Computed values

| Crystal | Symmetry | Theory | Remark | Result |
|---|---|---|---|---|
| FeInO₃ | R3m | r²SCAN | - | net spin moment 0.00 μ_B/atom |
| orthorhombic SmCrO₃ | - | HSE06 | 4f levels left out | calculated smallest valence-to-conduction band separation at the same k-point 4.49 eV |
| LiTaOCl₄ | C2/m | r²SCAN+rVV10 | without LO-TO splitting | top zone-centre optical mode 438 cm-1 |
| WMo2Se4S2 | Amm2 | HSE06 | - | calculated bandgap energy 1.87 eV |
| CaZrAl4 | R-3m | r²SCAN | - | calculated density 3.46 g/cc; energy relative to the most stable decomposition products 32 meV/atom; atomization energy per atom 4.14 eV per atom; electronic DOS g(E_F) 0.49 per eV per atom |
| InS | Pnnm | PBE | - | largest principal effective mass of holes 1.44 m₀; DOS effective mass m_d* for holes 1.34 m₀; separation ΔE between the top valence band and the next lower band at the hole band edge 0.82 eV; minimum splitting between the top two valence bands near the VBM 0.44 eV; heavier-carrier mean m* 0.75 m₀ |
| KPb₂Ta₃O₁₀ | P4/mmm | evGW0 | - | calculated bandgap energy 3.84 eV |
| LuCu2Se2I | R-3m | HSE06 | - | calculated bandgap energy 2.12 eV |